Computed values

PtNiTe2 (P3m1) was studied in r²SCAN+rVV10, where its states at Fermi level with spin-orbit coupling equals 0.64 per eV per atom.
Within r²SCAN, Ga2CuLa (Cmmm) is found to have a states at the Fermi level per eV per atom of its element (La 5d) of 1.09, a states at the Fermi level per eV per atom of its element (La 4f) of 0.088, a states at the Fermi level per eV per atom of its element (Cu 3d) of 0.20, a states at the Fermi level per eV per atom of its element (Ga 4s) of 0.037 and a states at the Fermi level per eV per atom of its element (Ga 4p) of 0.51.
Within r²SCAN shifted to the HSE06 gap, RaCeN2 (P63/mmc) is found to have a refractive index at 589 nm (across c) of 3.83 and a refractive index at 589 nm (along c) of 4.04.
Within r²SCAN+rVV10 shifted to the HSE06 gap, ScHgTlBr6 (P312) is found to have a refractive index at long wavelengths of 2.07, an electronic permittivity of 4.30, a refractive index at 589 nm of 2.19, a birefringence at long wavelengths of 0.037, a birefringence at 589 nm of 0.054 and a Abbe number of 11.
Within r²SCAN+rVV10, C14H11N2O11Tb (P-1) is found to have a shear modulus of 14.2 GPa, a Young's modulus of 36.6 GPa, a Poisson ratio of 0.29, a density of 2.38 g/cm³, a hydrostatic bulk modulus of 23.0 GPa and a universal anisotropy index of 3.2.
Within r²SCAN, Ag4PdMg5 (P4/mmm) is found to have an absorption of a small sphere in water (400 to 700 nm) of 17 μm²/μm³ and an absorption of a small sphere in water (700 to 1350 nm) of 2.1 μm²/μm³.
Within r²SCAN, AlGaCuV (Pmmm) (remark: metallic, and in good metals electrons carry most of the heat) is found to have a bulk over shear modulus of 1.64, a longitudinal sound speed of 6.41 km/s, a transverse sound speed of 3.72 km/s, a mean sound speed of 4.13 km/s, a Debye temperature of 518 K and a minimum lattice thermal conductivity of 1.4 W/(m K).
Within r²SCAN, Pb3La5Se (P63/mcm) is found to have a field gradient Vzz (Pb) of 22.7 ×10²¹ V/m², a field gradient's asymmetry (Pb) of 0.06, a field gradient Vzz (Se) of -2.42 ×10²¹ V/m² and a field gradient's asymmetry (Se) of 0.00.
Within r²SCAN+SOC, NbCs3F8 (P63mc) is found to have a r2SCAN gap with the coupling of 3.76 eV.
Within r²SCAN, Zn8PdNi2 (C2/m) is found to have a volume of 13.0 Å³/atom.
Within r²SCAN+SOC, Tl2RbSeF (P21/m) is found to have a valence spin splitting of 0.00 meV, a valence spin splitting coefficient α of 0.00 eV Å, a conduction spin splitting of 0.00 meV and a conduction spin splitting coefficient α of 0.00 eV Å.
Within r²SCAN, CaIn5O8 (F-43m) is found to have a colour CIELAB (L*) of 22, a colour CIELAB (a*) of 13, a colour CIELAB (b*) of -13 and a colour CIELAB (C*) of 18.